YTi₄Cu₃O₁₂ in Im-3, no. 204, +1.6% [111] uniaxial strain, lateral dimensions fixed by CHGNet 0.3.0 (machine-learned potential) -> elastic strain energy 2.106 meV atom⁻¹, uniaxial stress (+ tensile, − compressive) 4.066 GPa